Computed values

r2SCAN+U run on cubic quadruple perovskite Mn7CdO12 finished: interband contribution to ε2 at 0.5 eV = 7.7, interband contribution to ε2 at 0.75 eV = 8.8, interband contribution to ε2 at 1 eV = 7.7, interband contribution to ε2 at 1.25 eV = 4.5, interband contribution to ε2 at 1.5 eV = 2.6, interband contribution to ε2 at 2 eV = 2.6